Simulation summary

When the (Nb<sub>Hf</sub> + N<sub>i</sub>) complex in monoclinic HfO<sub>2</sub> [P2<sub>1</sub>/c] (most stable configuration of each charge state) is calculated with HSE06 (remark: not checked against measurements), the defect level E(+2/0) − E<sub>v</sub>, hydrostatic strain with ΔV/V₀ = -1.5% is 2.259 eV, the defect level E(+2/0) − E<sub>v</sub>, hydrostatic strain with ΔV/V₀ = +1.5% is 2.203 eV, the CTL (+2/0) referenced to the valence band edge, -2% in-plane biaxial strain on (001) is 2.148 eV, the CTL (+2/0) referenced to the valence band edge, +2% in-plane biaxial strain on (001) is 2.332 eV, the Fermi level above E<sub>V</sub> at which the stable charge state changes between +2 and 0, at -1% strain under uniaxial stress along [100] is 2.257 eV and the Fermi level above E<sub>V</sub> at which the stable charge state changes between +2 and 0, at +1% strain under uniaxial stress along [100] is 2.186 eV.
When the (Ga<sub>Si</sub> + S<sub>C</sub>) complex in 4H-SiC (most stable configuration of each charge state) is calculated with HSE06 (remark: its two charges lie on unlike sites or axes; not checked against measurements), the defect level E(+1/0) − E<sub>v</sub>, hydrostatic strain with ΔV/V₀ = -1.5% is 2.921 eV, the defect level E(+1/0) − E<sub>v</sub>, hydrostatic strain with ΔV/V₀ = +1.5% is 2.883 eV, the CTL (+1/0) referenced to the valence band edge, -2% in-plane biaxial strain on (001) is 2.928 eV, the CTL (+1/0) referenced to the valence band edge, +2% in-plane biaxial strain on (001) is 2.657 eV, the (+1/0) charge transition level above the VBM at -1% strain under uniaxial stress along [100], most favorable defect orientation is 2.852 eV and the (+1/0) charge transition level above the VBM at +1% strain under uniaxial stress along [100], most favorable defect orientation is 2.842 eV.
We ran HSE06 on the (Ga<sub>Al</sub> + Zr<sub>Al</sub>) complex in corundum (Al<sub>2</sub>O<sub>3</sub>) (most stable configuration of each charge state) (remark: not checked against measurements) and found that its defect level E(+1/-1) − E<sub>v</sub>, hydrostatic strain with ΔV/V₀ = -1.5% is 6.214 eV, its defect level E(+1/-1) − E<sub>v</sub>, hydrostatic strain with ΔV/V₀ = +1.5% is 6.008 eV, its CTL (+1/-1) referenced to the valence band edge, -2% in-plane biaxial strain on (001) is 6.308 eV, its CTL (+1/-1) referenced to the valence band edge, +2% in-plane biaxial strain on (001) is 5.688 eV, its Fermi level above E<sub>V</sub> at which the stable charge state changes between +1 and -1, at -1% strain under uniaxial stress along [100] is 6.144 eV and its Fermi level above E<sub>V</sub> at which the stable charge state changes between +1 and -1, at +1% strain under uniaxial stress along [100] is 6.036 eV.
We ran HSE06 on the (Be<sub>Ga</sub> + Fe<sub>Ga</sub>) complex in alpha-GaN (most stable configuration of each charge state) (remark: its two charges lie on unlike sites or axes; not checked against measurements) and found that its defect level E(+1/0) − E<sub>v</sub>, hydrostatic strain with ΔV/V₀ = -1.5% is 0.037 eV, its CTL (+1/0) referenced to the valence band edge, -2% in-plane biaxial strain on (001) is 0.183 eV and its (+1/0) charge transition level above the VBM at -1% strain under uniaxial stress along [100], most favorable defect orientation is 0.016 eV.
We ran HSE06 on the (Ti<sub>Hf</sub> + Va<sub>Hf</sub>) complex in hafnon (HfSiO<sub>4</sub>) (most stable configuration of each charge state) (remark: not checked against measurements) and found that its defect level E(0/-2) − E<sub>v</sub>, hydrostatic strain with ΔV/V₀ = -1.5% is 1.809 eV, its defect level E(0/-2) − E<sub>v</sub>, hydrostatic strain with ΔV/V₀ = +1.5% is 1.722 eV, its CTL (0/-2) referenced to the valence band edge, -2% in-plane biaxial strain on (001) is 1.851 eV, its CTL (0/-2) referenced to the valence band edge, +2% in-plane biaxial strain on (001) is 1.679 eV, its (0/-2) charge transition level above the VBM at -1% strain under uniaxial stress along [100], most favorable defect orientation is 1.753 eV and its (0/-2) charge transition level above the VBM at +1% strain under uniaxial stress along [100], most favorable defect orientation is 1.718 eV.
We ran HSE06 on Ca on La's site next to F on O's site in rhombohedral LaAlO3 [R-3c] (in its lowest form at each charge) (remark: rough, as the host's stress is far from linear; the supercell may bias an open shell's anisotropy; depends on the cell's size; not checked against measurements) and found that its defect level E(+1/0) − E<sub>v</sub>, hydrostatic strain with ΔV/V₀ = -1.5% is 0.127 eV and its defect level E(+1/0) − E<sub>v</sub>, hydrostatic strain with ΔV/V₀ = +1.5% is 0.149 eV.
When the (Ge<sub>Zr</sub> + Y<sub>Zr</sub>) complex in monoclinic ZrO<sub>2</sub> [P2<sub>1</sub>/c] (most stable configuration of each charge state) is calculated with HSE06 (remark: the pair may not be bound; its two charges lie on unlike sites or axes; not checked against measurements), the defect level E(-1/-3) − E<sub>v</sub>, hydrostatic strain with ΔV/V₀ = -1.5% is 4.208 eV, the defect level E(-1/-3) − E<sub>v</sub>, hydrostatic strain with ΔV/V₀ = +1.5% is 3.956 eV, the CTL (-1/-3) referenced to the valence band edge, -2% in-plane biaxial strain on (001) is 4.489 eV, the CTL (-1/-3) referenced to the valence band edge, +2% in-plane biaxial strain on (001) is 3.725 eV, the Fermi level above E<sub>V</sub> at which the stable charge state changes between -1 and -3, at -1% strain under uniaxial stress along [100] is 4.149 eV and the Fermi level above E<sub>V</sub> at which the stable charge state changes between -1 and -3, at +1% strain under uniaxial stress along [100] is 3.995 eV.